First-principles data

1. BiBrCaSeTe [C2/m]: PET-OMat-S+D3(BJ) (machine-learned potential) modulus of rigidity (Hill average) 10.21 GPa, aggregate Young's modulus Y (VRH) 26.87 GPa, maximum phonon frequency at Γ (simulation cell) 219.0 cm⁻¹, formation energy referenced to the C2/m phases of CaBiSe2Br and CaBiTe2Br 3.500 meV per atom, Poisson's ratio (Voigt–Reuss–Hill average) 0.316, isotropic aggregate VP 2.630 km s⁻¹